Simulation summary

Calculations on a Co interstitial defect in orthorhombic mercury zinc oxide HgZn2O3 (Fdd2, orthorhombic) with r2SCAN meta-GGA yield an E_b of one added Co atom of -0.60 eV, a ΔV_rel(Co_i) of 15.8 Å³ and a M_tot(host cell + one Co atom) − M_tot(host cell) of 2.78 μ_B.
Calculations on interstitial Co in Mg2ZnTe3 (Cc) with r2SCAN+rVV10 yield an E_b of one added Co atom of -2.70 eV, a ΔV_rel(Co_i) of 5.7 Å³ and a M_tot(host cell + one Co atom) − M_tot(host cell) of 1 μ_B.
With r2SCAN meta-GGA, we obtain for a Co interstitial defect in orthorhombic calcium tin oxide Ca2SnO4 (Pbam, orthorhombic) (remark: with the framework broken) an E_b of one added Co atom of -3.92 eV.
With r2SCAN meta-GGA, we obtain for a Co interstitial defect in α-SrSiO3 an E_b of one added Co atom of -4.63 eV, a ΔV_rel(Co_i) of 5.8 Å³ and a M_tot(host cell + one Co atom) − M_tot(host cell) of 1 μ_B.
Calculations on a Co interstitial defect in cubic scandium carbide Sc4C3 (I-43d, cubic) with r2SCAN meta-GGA (remark: with the framework broken) yield an E_b of one added Co atom of -3.13 eV.
Calculations on interstitial Co in V3SiC2 (P63/mmc) with r2SCAN meta-GGA yield an E_b of one added Co atom of -0.84 eV, a ΔV_rel(Co_i) of 9.8 Å³ and a M_tot(host cell + one Co atom) − M_tot(host cell) of 1.4 μ_B.
With r2SCAN meta-GGA, we obtain for a Co interstitial defect in cubic gadolinium aluminum oxide Gd3Al5O12 (Ia-3d, cubic) an E_b of one added Co atom of -5.81 eV, a ΔV_rel(Co_i) of 14.8 Å³ and a M_tot(host cell + one Co atom) − M_tot(host cell) of 1 μ_B.
Calculations on a Co interstitial defect in arsenopyrite-type IrN2 with r2SCAN meta-GGA (remark: may include the filling of a band, with the framework broken) yield an E_b of one added Co atom of -5.90 eV.
Calculations on a Co interstitial defect in tetragonal lead tin telluride Pb3SnTe4 (P4/mmm, tetragonal) with r2SCAN+rVV10 yield an E_b of one added Co atom of -1.68 eV, a ΔV_rel(Co_i) of 17.8 Å³ and a M_tot(host cell + one Co atom) − M_tot(host cell) of 1 μ_B.
With r2SCAN meta-GGA, we obtain for a Co interstitial defect in orthorhombic Sr3Sn5 intermetallic (Cmcm, orthorhombic) an E_b of one added Co atom of -1.73 eV, a ΔV_rel(Co_i) of 20.0 Å³ and a M_tot(host cell + one Co atom) − M_tot(host cell) of 0.90 μ_B.
With r2SCAN meta-GGA, we obtain for a Co interstitial defect in orthorhombic niobium iridium germanide NbIrGe (Pnma, orthorhombic) an E_b of one added Co atom of -2.90 eV, a ΔV_rel(Co_i) of 14.2 Å³ and a M_tot(host cell + one Co atom) − M_tot(host cell) of 0.00 μ_B.
Calculations on a Co interstitial defect in rhombohedral zirconium gallium carbide Zr5Ga2C3 (R-3m, rhombohedral) with r2SCAN meta-GGA yield an E_b of one added Co atom of 0.02 eV, a ΔV_rel(Co_i) of 4.6 Å³ and a M_tot(host cell + one Co atom) − M_tot(host cell) of 1.64 μ_B.